First-principles data

Bi2CaSr2 (#36); SevenNet-0 (machine-learned potential); shear modulus (Hill average): 8.34 GPa; Young's modulus (Hill average): 22.31 GPa; Poisson's ratio (Hill average): 0.337; longitudinal speed of sound in a polycrystal: 2.484 km/s; transverse speed of sound in a polycrystal: 1.232 km/s; elastic Debye temperature: 122.2 K